Calculated properties

Formula & Space group & System & Method & Computed band gap [eV] & expt. \\
\hline
rhombohedral Pb4SeSn4Te7 & R3m & 6 GPa & hybrid DFT (HSE06) & 0.3 & - \\
orthorhombic C2GeSi7 & Imm2 & 1.5 GPa & HSE12s & 0.0 & - \\
rhombohedral Al3AuZr2 & R-3m & - & WC & 0.0 & - \\
triclinic P8Se11Te & P1 & - & r2SCANh & 2.3 & - \\
trigonal Cd3Mg3S4Se2 & P3m1 & - & DFT (PBEsol) & 1.3 & - \\
monoclinic Cu3Ni2Ru & Pm & -1% (010) biaxial strain & HSEsol & 0.0 & - \\
tetragonal InN5Sc4 & I4/m & -0.75% (001) biaxial strain & PBE0 & 2.7 & - \\
trigonal C4Mo2SiZr & P3m1 & - & DFT (r2SCAN) & 0.0 & - \\
cubic CoNb & Pm-3m & constrained to the CoV lattice & hybrid DFT (HSE06) & 0.0 & - \\
B1 indium phosphide & - & +2.4% axial strain along [110] at fixed cross-section & DFT-LDA & 0.0 & unstrained InP (phase not stated): band gap = 1.35 eV (direct, approximate) \\
rhombohedral BiCa2O6Sb & R-3 & - & PBEsol+D3 & 2.3 & - \\
cubic CaF6Sn & Fm-3m & - & DFT (PBEsol) & 5.6 & - \\